{"compound": "Cu", "space_group": "Fm-3m", "system": "H-N pair (interstitial H and interstitial N), 108-site supercell, 4.38 Å apart, sharing no host neighbours, H beside 6 Cu, N beside 6 Cu", "method": "r2SCAN", "relaxation volume difference ΔΩ_rel (pair minus sum of isolated defects) [Å³]": -0.2, "maximum displacement d_max of the host atoms [Å]": 0.13, "QTAIM atomic charge q(H) [e]": -0.28, "d_min(H-Cu) [Å]": 1.82, "QTAIM atomic charge q(N) [e]": -1.20, "d_min(N-Cu) [Å]": 1.91}